Calculated properties

compound; symmetry; case; method; computed electronic band gap [eV]
Ge6HfNi6; P6/mmm; -; HSE06; 0.00
CNb2Se2; R-3m; freestanding sheet, 3 layers; rVV10; 0.00
Sn2Te8TiZr; Cm; -; r2SCAN+rVV10; 0.20
Cl2Fr4O; -; (100)-oriented slab, about 14 Å thick (on the ordered crystal's own axes), with Rb for the outermost Fr; HISS+SOC; 1.81
ScPt5Zn4; P4/mmm; -; HSE06; 0.00
TiGeO4; I-4m2; (100) surface, 3.7 Å film; HSE06; 5.18
Mg4Hf4CuAg3Zn4; P-43m; -; optB86b-vdW; 0.00
Hf3ZrTi4Pd4; I4mm; -; r2SCAN; 0.00